{"formula": "tetragonal CaIrFeGe2", "sg": "I-4m2", "case": "zinc-on-iron substitution, 1-in-5 replacement", "xc": "DFT (PBEsol)", "substitution energy [eV]": 0.14}
{"formula": "CdI2-type silicon(IV) sulfide", "sg": "P-3m1", "case": "iridium-on-silicon substitution, 1-in-9 replacement", "xc": "r2SCAN+D3(BJ)", "substitution energy [eV]": 0.55}
{"formula": "D022 VPd3", "case": "tin-on-palladium substitution (site 2 of 2), 1-in-24 replacement", "xc": "SevenNet-l3i5 (machine-learned potential)", "substitution energy [eV]": -0.26}
{"formula": "tetragonal Ti2NbAl9", "sg": "I4/mmm", "case": "hafnium-on-titanium substitution, 1-in-8 replacement", "xc": "r2SCAN meta-GGA", "substitution energy [eV]": 0.12}
{"formula": "Zr6C5", "sg": "C2/m", "case": "Ge substituting for C (site 1 of 3), 1 in 15", "xc": "TM", "remark": "doubtful: it includes the strain energy of another functional's geometry", "substitution energy [eV]": 2.61}
{"formula": "W2SeTe3", "case": "As substituting for Te (site 1 of 3) in a sheet, 1 in 18", "xc": "MACE-MPA-0 (machine-learned potential)", "substitution energy [eV]": 0.45}
{"formula": "trigonal Mg3Nb6O11", "sg": "P-3m1", "case": "arsenic-on-magnesium substitution (4-fold site), 1-in-6 replacement", "xc": "r2SCAN meta-GGA", "substitution energy [eV]": 6.73}
{"formula": "tetragonal Be2Zn2STe3", "sg": "P-4m2", "case": "gold-on-beryllium substitution, 1-in-8 replacement", "xc": "HSE06 hybrid DFT", "remark": "doubtful: it includes the strain energy of another functional's geometry", "substitution energy [eV]": 1.66}
{"formula": "ScCu5Ga7", "sg": "Cm", "case": "Al substituting for Ga (next to 4 Cu, 9 Ga and 1 Sc), 1 in 14", "xc": "HSE06 hybrid DFT", "substitution energy [eV]": -0.05}
{"formula": "LaIr4Se8", "sg": "R-3m", "case": "Cl substituting for Se (site 1 of 2), 1 in 16", "xc": "vdW-DF2", "remark": "doubtful: it includes the strain energy of another functional's geometry", "substitution energy [eV]": -1.19}
{"formula": "orthorhombic La2Co3RuGe4", "sg": "C222", "case": "aluminum-on-cobalt substitution (site 2 of 3), 1-in-9 replacement", "xc": "PET-OMat-S (machine-learned potential)", "substitution energy [eV]": 0.20}
{"formula": "trigonal Sn3PtS6Se2", "sg": "P3m1", "case": "antimony-on-selenium substitution (next to 3 Pt), 1-in-6 replacement", "xc": "rVV10", "substitution energy [eV]": 0.66}
{"formula": "tetragonal HfAgGe2", "sg": "P4/nmm", "case": "silicon-on-germanium substitution (next to 4 Ge and 4 Hf), 1-in-16 replacement", "xc": "BEEF-vdW", "remark": "doubtful: it includes the strain energy of another functional's geometry", "substitution energy [eV]": -0.01}
{"formula": "monoclinic Pt4Pd3Al", "sg": "C2/m", "case": "zinc-on-aluminum substitution, 1-in-4 replacement", "xc": "MACE-MPA-0 (machine-learned potential)", "substitution energy [eV]": 1.36}
{"formula": "trigonal ordered Mg0.5Zn0.5O", "sg": "P3m1", "case": "silver-on-magnesium substitution (site 2 of 3), 1-in-9 replacement", "xc": "r2SCAN meta-GGA", "substitution energy [eV]": 6.84}
{"formula": "monoclinic carborundum (SiC)", "sg": "C2", "case": "germanium-on-silicon substitution (site 2 of 3), 1-in-15 replacement", "xc": "r2SCAN+D3(BJ)", "remark": "doubtful: it includes the strain energy of another functional's geometry", "substitution energy [eV]": 0.92}
{"formula": "orthorhombic copper(II) metasilicate (CuSiO3)", "sg": "Pmma", "case": "germanium-on-oxygen substitution (2-fold site), 1-in-24 replacement", "xc": "TM", "remark": "not the ground state; doubtful: it includes the strain energy of another functional's geometry", "substitution energy [eV]": 7.12}
{"formula": "monoclinic Pt2SSe2Te", "sg": "Pm", "case": "antimony-on-tellurium substitution (site 2 of 2), 1-in-4 replacement", "xc": "MS0", "remark": "doubtful: it includes the strain energy of another functional's geometry", "substitution energy [eV]": 0.15}
{"formula": "tetragonal CdZnGe2As4", "sg": "I-4", "case": "silicon-on-germanium substitution (site 2 of 2), 1-in-8 replacement", "xc": "BEEF-vdW", "substitution energy [eV]": -0.04}
{"formula": "tetragonal Y4Rh3Pd", "sg": "P4/mmm", "case": "iridium-on-rhodium substitution (site 3 of 3), 1-in-12 replacement", "xc": "MACE-MPA-0 (machine-learned potential)", "substitution energy [eV]": -0.01}
{"formula": "trigonal Pd2AuSe3", "sg": "P-3m1", "case": "antimony-on-gold substitution, 1-in-6 replacement", "xc": "HSE06 hybrid DFT", "substitution energy [eV]": -0.89}
{"formula": "triclinic Hg7Se2Te5", "sg": "P1", "case": "vanadium-on-mercury substitution (site 5 of 7), 1-in-14 replacement", "xc": "HSE06 hybrid DFT", "remark": "doubtful: it includes the strain energy of another functional's geometry", "substitution energy [eV]": -0.94}
{"formula": "monoclinic SrPd3Si", "sg": "C2/m", "case": "platinum-on-palladium substitution (12-fold site), 1-in-18 replacement", "xc": "DFT (PBEsol)", "substitution energy [eV]": -0.24}
{"formula": "tetragonal Ta3Nb4", "sg": "I4/mmm", "case": "tungsten-on-tantalum substitution (site 1 of 2), 1-in-15 replacement", "xc": "r2SCAN meta-GGA", "substitution energy [eV]": -0.08}